First-principles data

- ML WS₂ covered by Ta₂O₅: dielectric-dependent PBE0 (remark: a learned potential made the glass; this method failed its lab check) theoretical band gap of the dielectric 5.679 eV
- amorphous TiZrO4 on InAlAs2: dielectric-dependent PBE0 (remark: a learned potential made the glass; this method failed its lab check) theoretical band gap of the dielectric 5.036 eV
- amorphous Y0.8Pr0.2O1.5 on monolayer MoS2: dielectric-dependent PBE0 (remark: a learned potential made the glass; this method failed its lab check; 4f levels left out) theoretical band gap of the dielectric 5.431 eV
- amorphous Zr0.6Mg0.4O1.6 on GaN: dielectric-dependent PBE0 (remark: a learned potential made the glass) theoretical band gap of the dielectric 6.003 eV